At the DFT-PBEsol level, LiAsCr4O8 (I-4m2) shows a volume of 10.4 Å³/atom.
According to DFT-PBEsol, Hf2PbBaO6 (Pmm2) has a lattice constant a of 4.134 Å, a lattice constant b of 8.258 Å, a lattice constant c of 4.148 Å, a density of 9.354 g/cm³ and a mean distance to the nearest neighbour of 2.177 Å.